Calculations on a surface Hf atom (bonded to 3 O and 3 F, and to O of the adsorbate; 2.7 Å below the adsorbate-free surface's top heavy atom) beside intact adsorbed EtOH on F/a-HfO$_2$ at 6.7 F atoms nm⁻² (coverage 0.84 × 10¹⁴ cm⁻²) with HSE06 ΔSCF on r2SCAN+rVV10 geometries (remark: its lab check passed, but had no case like this; one small patch, and a learned potential made the glass; the surface is metastable, as it has a lower form; a bond of the surface opens; less sure for a transition metal in a compound) yield a Hf 4f7/2 core-level shift with respect to the substrate line of 0.71 eV.